Simulation summary

DD-PBE0 on HSE06 geometries run on corundum (alumina), calcium dopant on an aluminum site neighboring copper in an interstitial position (Ca_Al–Cu_i), charge +1, spin 1/2, about C1 symmetry, nucleus: Cu with 6 O at 1.86 to 2.03 Å and 2 Al at 2.23 to 2.27 Å, part of the defect and with the most spin (remark: not checked against measurements) finished: nuclear quadrupole coupling constant e²qQ/h of ⁶³Cu = -124 MHz
DD-PBE0 on HSE06 geometries run on bixbyite yttrium oxide, copper dopant on an yttrium site (Cu_Y), charge +2, spin 1, on the Y site with 6 O at a mean 2.28 Å, about C1 symmetry, nucleus: Cu with 4 O at 1.85 to 1.90 Å, part of the defect, 3.05 Å from the atom with the most spin (remark: not checked against measurements; a lower, rearranged state exists) finished: nuclear quadrupole coupling constant e²qQ/h of ⁶³Cu = 98.9 MHz